HSE06 ΔSCF on r2SCAN+rVV10 geometries predicts that an N atom (in C12H29N3Ta; bonded to 2 C and Ta, and to Ga of the surface) of the adsorbed product of the step O-H* + Ta(NtBu)(NEt2)3 → O-Ta(NtBu)(NEt2)2* + HNEt2 on amorphous InGaZnO4 bearing 6.9 OH groups per square nanometer (adsorbate coverage of 0.86 per nm²) (remark: not checked against measurements; one small patch, and a learned potential made the glass; the surface is metastable, as it has a lower form; the product may have lower forms) has a ΔBE N 1s (ref. N bonded to 2 C and Ta in gaseous Ta(NtBu)(NEt2)3) of 0.57 eV.